Within HSE12s, W2IrNi (Pmm2) is found to have a theoretical band gap of 0.00 eV.

Within GGA-PBEsol, MnSrCs$_2$I$_4$Br$_2$ (I4/mmm, tetragonal) is found to have a volume of 40.4 Å³/atom.

Ru$_4$WSc$_3$ (P4/mmm, tetragonal) was studied in GGA-PBEsol, where its bulk modulus equals 183 GPa.

Within PBEsol on HSE06 bands + spin-orbit coupling, Ge$_2$Si (I4$_1$/amd, tetragonal) (+1% (110) biaxial strain) (remark: doubtful) is found to have an electron mobility at 300 K (mean over directions) of 2011 cm²/(V s), an electron mobility at 300 K (in the strained plane, on average) of 2768 cm²/(V s), an electron mobility at 300 K (normal to the strained plane) of 497.9 cm²/(V s) and a hole mobility at 300 K (normal to the strained plane) of 9986 cm²/(V s).

Within HSE, Lu4C2SSe (P-6m2) (remark: doubtful) is found to have a theoretical smallest direct gap of 1.098 eV.

Within PET-MAD-S 1.6 (machine-learned potential), InCuAg (I4mm, tetragonal) (-4.5% (100) biaxial strain) is found to have an energy relative to the unstrained cell of 6.655 meV/atom and a mean in-plane stress, positive in tension of -1.252 GPa.

Be$_2$LiKAs$_2$ (P$\bar{3}$m1, trigonal) was studied in DFT-LDA (remark: doubtful: it includes the strain energy of another functional's geometry), where its formation energy equals -0.44 eV/atom.

ScSb$_3$Se$_4$TeS (Pm, monoclinic) was studied in r2SCAN-L, where its hole mass (harmonic mean over directions) equals 0.298 m_e.

Ga$_4$Ca$_2$Sr (Immm, orthorhombic) (+2.4% (001) biaxial strain) was studied in HSE (remark: doubtful: differences from other cells or methods may come from unequal k-meshes, smearings or other settings; without LO-TO splitting), where its highest zone-center phonon frequency equals 199 cm-1.

Within DD-r2SCANH, Mg$_4$KSb$_3$ (R$\bar{3}$m, rhombohedral) is found to have a theoretical band gap of 1.54 eV.

Al$_2$Mn$_3$Fe (P4/mmm, tetragonal) was studied in HSE, where its volume equals 15.1 Å³/atom.

Th$_2$P$_2$Se (P$\bar{3}$m1, trigonal) was studied in M06-2X, where its theoretical smallest direct gap equals 2.845 eV.

Within GGA-PBEsol, AlAg$_2$Cu (I4/mmm, tetragonal) (using the CuAg$_2$In cell parameters) is found to have a theoretical band gap of 0.00 eV.

Al$_6$PAs$_5$ (C222, orthorhombic) (-0.75% (001) biaxial strain) was studied in PET-MAD-S 1.6 (machine-learned potential), where its volume equals 22.3 Å³/atom.

Within HSE06+D3(BJ), MgPt3O8 (R-3m) (remark: without LO-TO splitting) is found to have a highest zone-center phonon frequency of 651 cm-1.

Within HLE16, K₂TiCl₂I₄ (C2/m) (with the lattice vectors of K₂HfCl₂I₄) (remark: doubtful) is found to have a mean electronic relative permittivity of 3.670 and a long-wavelength refractive index (mean over directions) of 1.916.

CdZnMg$_2$Se$_4$ (Cm, monoclinic) was studied in DFT-LDA, where its volume equals 24.7 Å³/atom.

Within HSE06+D3(BJ), GaIn$_5$Se$_3$S$_3$ (P3m1, trigonal) is found to have an elastic constant C13 of 15.44 GPa, an elastic constant C33 of 44.72 GPa, an elastic constant C44 of 13.46 GPa and a Poisson's ratio (Hill average) of 0.259.

Within WC, ScAl2N3 (I-4m2) is found to have a volume of 11.7 Å³/atom.

Within SevenNet-l3i5 (machine-learned potential), Fe$_5$Mn$_3$ (R32, rhombohedral) (remark: doubtful: it relaxed to a cell whose proportions differ from the given one's by over 8%) is found to have a volume of 11.4 Å³/atom.

Within r2SCAN+rVV10, Ga$_2$AuLa$_3$ (P4/mmm, tetragonal) (-2.25% (001) biaxial strain) is found to have a density of states within about 0.2 eV of the Fermi level of 0.804 states/eV per atom, an energy relative to the unstrained cell of 3.463 meV/atom and a mean in-plane stress, positive in tension of -1.082 GPa.

Sn$_5$Si$_2$C (P3m1, trigonal) (8 GPa) was studied in r2SCAN+SOC, where its density of states within about 0.2 eV of the Fermi level equals 0.189 states/eV per atom.

Au$_2$RhRu (I$\bar{4}$m2, tetragonal) was studied in HSE, where its density of states within about 0.2 eV of the Fermi level equals 0.760 states/eV per atom and its mean Fermi velocity equals 3.275 10⁵ m/s.

Zr$_3$Si$_5$ (P$\bar{6}$2m, hexagonal) was studied in GGA-PBEsol, where its density of states within about 0.2 eV of the Fermi level equals 0.537 states/eV per atom, its shear modulus (Hill average) equals 44.85 GPa, its Young's modulus (Hill average) equals 121.0 GPa, its elastic constant C11 equals 164.9 GPa, its elastic constant C12 equals 126.0 GPa and its elastic constant C13 equals 98.17 GPa.